Simulation summary

With r2SCAN meta-GGA, we obtain for vacancy-compensated Ba-doped Pca2₁ ZrO2, Ba on 3.12% of cation sites and vacancies on 1.56% of O sites ((001) layer under equibiaxial strain of -3%, one Zr31BaO63 special quasi-random cell, domain-wall-free switching with interchange of spacer and polar sublayers) (remark: the same calculation in r2SCAN+rVV10 missed its lab check; real films switch at far lower fields) an ideal coercive field from the steepest point of the switching energy profile, forward of 11.6 MV/cm and an intrinsic coercive field from the maximum slope of the switching path, backward of 8.3 MV/cm. Calculations on the acetic acid attack in water that cleaves the Si–O bond of a Si(OH)3-OSiH3 cluster used to model SiO2 (1 M etchant, 3 more waters treated explicitly, associative channel, distinct from the lowest-lying path found) with ωB97M-V/SMD//B3LYP-D4 (remark: this method missed its lab check) yield a ΔG‡(25 °C, largest rise from reactants or any earlier minimum) of 79.4 kJ/mol. With rev-vdW-DF2, we obtain for gaseous Ti(C5H5)2Cl2 (from the crystal with space group P-1, 4 formula units per primitive cell, hypothetical packing copied from the Zr analogue) a molecular dipole moment of 4.73 D, a lowest normal-mode frequency (harmonic) of 27 cm^-1, an average Ti–Cl bond length of 2.329 Å and an average Ti–C bond length of 2.404 Å. Calculations on a SrTiO3-based perovskite alloy with 1 La on the Sr sublattice and 1 Al on the Ti sublattice per 4 formula units (lowest-energy config. found, film: (110), biaxial strain: 0%, SG P1, axes: pseudocubic with a ≤ b, single domain, const. strain, T = 0 K) with r2SCAN+rVV10 with PBEsol's Born charges and ε∞ (remark: this method missed its lab check; for one orientation of the dopants; the cell is polar, so this may be a frozen ferroelectric's response; its symmetry isn't settled; r2SCAN+rVV10 missed a lab check of how strain shifts anatase's soft mode; omits the quantum motion that keeps real SrTiO3 non-polar) yield an out-of-plane induced polarization at 1 MV/cm (softer sense) of 11.44 μC cm⁻² and an ESD (1 MV/cm, field normal to film, softer sense) of 3.97 J/cm³. Calculations on Ir grown pseudomorphically on Au(110) with r2SCAN+rVV10 (remark: this method missed its lab check on wetting; two layers have merged into one denser, buckled layer) yield an energy change per atom on transferring metal from its unstrained bulk to monolayer 3 of 0.56 eV. Calculations on tricarbonyl(1,3-cyclohexadiene)ruthenium adsorbed on a full inhibitor layer of butanethiol (bound by BuSH → C4H9S* + ½ H2; 5.6 per nm²), less one molecule per cell, on bare TiN(100) (1.78 nm² cell, gas at 10 Pa) with transition-state theory on optB88-vdW//r2SCAN+rVV10 (remark: not checked against measurements; the reference layer relaxed to a lower form; with estimated vibrations) yield a log10 θ_mol,eq (fractional, non-reactive) at 250 °C of -8.2. Calculations on aqueous-phase Si–H bond scission by H2O with HF assistance in the Si model cluster SiH(SiH3)2-H (explicit solvation by 3 further H2O, 1 mol dm⁻³ etchant, by an associative mechanism) with ωB97M-V/SMD//B3LYP-D4 (remark: this method missed its lab check; in ωB97M-V/SMD it lies below a neighboring minimum, so is no barrier from that side) yield a free energy of the second transition state (Si–H bond breaking and hydrogen transfer) with respect to the isolated reactants at 25 °C of 122.1 kJ/mol. Calculations on the reaction SiH2Cl2* → SiH2Cl* + Cl* on Si-terminated CoSi2(111) precovered with 6.3 CH2CHCH2 per nm² (A = 1.12 nm²) with harmonic transition-state theory on rev-vdW-DF2 (remark: this method missed its lab check on clean surfaces' barriers; the surface itself rearranges; the layer rearranges into a higher form than its reference, and a lower one may exist; the search may have missed a lower arrangement of the layer; only an estimate, as no saddle converged) yield a log10 k_f(200 °C) in s⁻¹ of -62.5, a log10 k_f(300 °C) in s⁻¹ of -49.7, a log10 k_f(400 °C) in s⁻¹ of -40.7 and a log10 of the reverse rate coefficient in s⁻¹ per surface site at 300 °C, for unit coverages of the reacting species of -41.1. Calculations on a Pt-for-Al substitution in aluminium nitride (charge q = 0, 2S = 3, n_def = 1×10²⁰ cm⁻³) with r2SCAN + T-matrix and Boltzmann transport (remark: this method missed its lab check; leaves out scattering by the defect's spin or reorientation) yield a κ_lat perpendicular to c at 300 K of 119 W/m-K and a κ_ph(300 K) along c of 128 W/m-K. With HSE06 hybrid DFT, we obtain for interstitial-type H defect near the boundary of non-crystalline HfO2 on non-crystalline InGaZn4O7 (site in a-InGaZn4O7 at 3.4 Å from interface no. 1, bound to 1 O in the +1 state and to 2 Zn in the -1 state) (remark: one site in one model; a charge may be bound only by the small cell) a net spin magnetic moment in charge state 0 of 1 μ_B, a distance from the H atom to its nearest bonded neighbor, Zn, in the 0 charge state of 1.902 Å, an IAO-based partial atomic charge on H at total charge 0 of -0.14 e and a largest Hirshfeld atomic magnetic moment, on H, in charge state 0 of 0.38 μ_B. Calculations on a Ga atom (bonded to 5 O; 3.93 Å from the defect) at an O vacancy (charge 0; the missing O was bonded to 3 Ga; nearest metals Ga at 1.4 Å, Ga at 1.5 Å, Ga at 2.1 Å, Ga at 3.2 Å and Ga at 3.3 Å) in amorphous Ga-Zn mixed oxide with a molar Ga-to-Zn ratio of 5:1 with LAK on r2SCAN geometries (remark: such values missed their lab check; a learned potential made the glass) yield a NQCC C_Q for Ga-71 of 13.4 MHz. With r2SCAN+rVV10, we obtain for polar orthorhombic ZrO2 containing Ge on 3.12% of cation sites and uncompensated V_O on 3.12% of O sites (fully relaxed, single Zr31GeO62 SQS) (remark: not checked against measurements) a lattice constant a of 5.280 Å, a b-axis lattice constant of 5.055 Å and a unit-cell parameter c of 5.093 Å. Calculations on the elementary step *AlH(N(CH3)3) → *AlH + *N(CH3)3 on the (0001) surface of cobalt with optB88-vdW//rev-vdW-DF2 (remark: the same calculation in rev-vdW-DF2 missed its lab check) yield an activation barrier relative to the adsorbed reactant of 0.74 eV. Calculations on HCN* on F-precovered Ru(0001), 7.9 F nm⁻² (A = 1.02 nm²) with rev-vdW-DF2 yield a net QTAIM charge on the adsorbate of -0.51 e, a Δφ on adsorption of -0.42 eV and a highest adsorbate normal-mode frequency (harmonic approximation) of 3044 cm^-1. Calculations on the etch step *AlBr + *Br → AlBr2(g) (the Al is an adatom, and takes Br from the terrace) on Al(111) with 3.6 Br per nm² on its terrace (1.10 nm² cell) with RPBE//r2SCAN+rVV10 (remark: not checked against measurements; the open-shell product is less sure) yield an E_des of the gaseous product of 1.44 eV. Calculations on Si2H6 on Si-terminated C54-TiSi2(111) with RPBE//rev-vdW-DF2 (remark: the same calculation in rev-vdW-DF2 missed its lab check; some starts fell apart, so it may be short-lived) yield an adsorption energy (negative values indicate binding) of 0.21 eV and a formation energy referenced to gas-phase SiH4 and H2 of 0.33 eV. With r2SCAN-D4//ωB97X-D3(BJ), we obtain for the gas-phase ion-pair formation e⁻ + As(vinyl)2 → As(vinyl)⁻ + C2H3⁺ + e⁻ (remark: not checked against measurements) a reaction threshold energy from thermochemistry at 0 K of 10.65 eV. With r2SCAN on r2SCAN+rVV10 geometries, we obtain for the reaction Si-O + HCl → Si-Cl + H-O of one molecule with one Si-O bond in Si30C10O55H30 model of organosilicate glass (SiCOH) with a methyl-to-silicon ratio of 1:3 (single typical site: bond length 1.63 Å, Si under attack with 3 O and 1 C neighbors, departing O with 2 Si neighbors and a bond angle of 144°) (remark: the same calculation in r2SCAN+rVV10 missed its lab check on reaction energies; the glass is a bond-switching model) a product-state energy with the free molecule plus empty glass as the zero of energy (negative = more stable) of 1.35 eV. Calculations on a surface Si atom (bonded to 4 Ni and Si, and to O of the adsorbate; 0.1 Å above the adsorbate-free surface's top heavy atom; one of 2 alike) beside intact adsorbed O3 on bare NiSi (010) substrate (Pnma axes, b < a, c) (adsorbed at a surface density of 0.89 × 10¹⁴ per cm²) with r2SCAN on r2SCAN+rVV10 geometries (remark: the thin slab distorts; the surface is metastable, as it has a lower form; at best metastable, as a reacted form is lower) yield a Bader charge on Si in the ground state of 1.02 e and a q_Bader(Si) with the core hole (hole charge included) of 0.37 e. Calculations on a-In-Ga-Zn-O (In:Ga:Zn = 3:1:1) containing an H_i defect (168-atom model no. 8, E_F = E_CBM, chemical potential from ½H2) with r2SCAN meta-GGA (remark: a learned potential made the glass; the activation energy is too high, to judge by measurements) yield a formation plus migration energy for long-range diffusion, from the lowest-energy site, charge state +1 of -0.18 eV. With r2SCAN meta-GGA, we obtain for interstitial P in cubic BAs in F-43m (in the lowest form on its migration path) (remark: not checked against measurements) a lowest principal value of the force dipole tensor at defect charge q = -1, Fermi level at the top of the valence band (positive when it dilates the crystal) of 10.4 eV, a P_2 (principal elastic dipole components ordered P_1 ≤ P_2 ≤ P_3, positive = expansive), q = -1, E_F = E_VBM of 13.0 eV and a maximum eigenvalue of the elastic dipole tensor P_ij for q = -1 and E_F = E_VBM (positive = expansive) of 35.7 eV. Calculations on a C atom (bonded to 3 H and Si; C-Si 1.85 Å; one of 2 alike) of intact adsorbed SiMe3(OMe) on bare alpha-Al2O3 (0001) (adsorbed at a surface density of 0.73 × 10¹⁴ per cm²) with PBEsol ΔSCF on r2SCAN+rVV10 geometries (remark: not checked against measurements; at best metastable, as a reacted form is lower) yield a core-level C 1s binding-energy shift (relative to C bonded to 3 H and Si in gaseous SiMe3(OMe)) of -0.29 eV. With LAK ΔSCF on r2SCAN geometries, we obtain for amorphous In-Zn oxide (In:Zn = 5:1) (defect-free, quenched sample 1) (remark: such values missed their lab check; a learned potential made the glass) a change in the mean O 1s − In 3d binding energy difference relative to crystalline In2O3 of -0.12 eV and a change in the mean O 1s − Zn 2p binding energy difference relative to crystalline ZnO of -0.62 eV. With RPBE + transition-state theory with r2SCAN vibrations, we obtain for TiSi in Pnma (stoichiometric crystal) (remark: the same calculation in r2SCAN missed its lab check on diffusion in compounds; leaves out a mechanism that could be faster; a lower path may exist) a local Arrhenius slope −k_B ∂ln D/∂(1/T) at 300 °C for net-transport, non-tracer D of whole formula units along c of 5.33 eV, a base-10 logarithm of the formula-unit diffusion coefficient for net, non-tracer transport parallel to c, in cm²/s, at 100 °C of -70.3, a base-10 logarithm of the formula-unit diffusion coefficient for net, non-tracer transport parallel to c, in cm²/s, at 300 °C of -45.2 and a base-10 logarithm of the formula-unit diffusion coefficient for net, non-tracer transport parallel to c, in cm²/s, at 400 °C of -38.3.